* Al2CuAg2 (Immm): PET-MAD-S 1.6 (machine-learned potential) (remark: without LO-TO splitting) maximum zone-center phonon frequency (no LO-TO splitting) 281 cm-1
* Al2NiCo (P21): EAM (force field) (remark: without LO-TO splitting) maximum zone-center phonon frequency (no LO-TO splitting) 416 cm-1
* Mo2Ti2CN (Imm2): PET-OMat-S (machine-learned potential) (remark: without LO-TO splitting) maximum zone-center phonon frequency (no LO-TO splitting) 652 cm-1
* PtHfSSe3 (Cm): PBE+D3(BJ) (remark: without LO-TO splitting) maximum zone-center phonon frequency (no LO-TO splitting) 332 cm-1